First-principles data

F7Mn2SrTl (Imma) was studied in PBE+U, where its enthalpy of formation equals -3.13 eV/atom.
Within PET-MAD-S 1.6 (machine-learned potential), Ba2F3N3Ti2 (Cm) is found to have a Voigt–Reuss–Hill shear modulus of 52.24 GPa and an aggregate Young's modulus Y (VRH) of 128.5 GPa.